Computed values

| compound | system | theory | remark | lower limit of log10 of the uptake rate on Cu(111) over that on HfO2 (150 °C) | lower limit of log10 of the uptake rate on Cu(111) over that on HfO2 (250 °C) | upper limit of log10 of the uptake rate on Cu(111) over that on HfO2 (150 °C) | upper limit of log10 of the uptake rate on Cu(111) over that on HfO2 (250 °C) |
|---|---|---|---|---|---|---|---|
| bare Cu(111) versus amorphous HfO2 with 6.7 OH per nm² | initial uptake of HfCl4 after the inhibitor iodoethane (100 Pa; a layer with a one-molecule gap in each cell wherever it stays), precursor at 10 Pa | transition-state theory on optB88-vdW//r2SCAN+rVV10 (no better than guessing on published processes) | r2SCAN+rVV10 missed its lab check on sticking probabilities; first steps on ideal surfaces, not a film's selectivity; one patch of a glass that a learned potential made; the limits are for a further step that takes 1 s or no time; this approach missed its lab check on selectivity; uptake on HfO2 may be too high | -8.1 | -9.6 | 0.0 | 0.0 |